Calculated properties

RPBE predicts that NO adsorbed on TiN(111) with O occupying all sites of the next N layer (coverage 1.08 per nm², intact) (remark: not checked against measurements; an idealized termination; a bond of the surface opens) has an adsorption energy (negative if bound) of -0.91 eV.